Computed values

| Formula | Symmetry | Case | Method | Remark | Reciprocal of the direction-averaged inverse hole effective mass [mₑ] |
|---|---|---|---|---|---|
| Y4AsO4Cl | P2/m | +1% uniaxial strain along [010], other dimensions held | DFT-PBE | doubtful | 0.741 |
| tantalum pentoxide | Cm | - | DFT (r2SCAN) | - | 2.232 |
| ordered Mg0.5Zn0.5Sc2O4 | F-43m | on the lattice of MgZnIn4O8 | DFT-PBEsol | - | 1.056 |
| HfSiC2 | R3m | - | BLYP | doubtful | 1.334 |